Simulation summary

HSE06 hybrid DFT run on tetragonal Na₂MgH₄ (space group No. 139) finished: calculated VBM–CBM gap = 4.56 eV
G₀W₀@r²SCAN run on K2Te2 (space group P-62m), start: r²SCAN finished: smallest vertical quasi-particle gap at the G₀W₀ level with an r²SCAN reference = 2.71 eV, smallest vertical gap minus band gap by single-shot GW on r2SCAN orbitals = 0.71 eV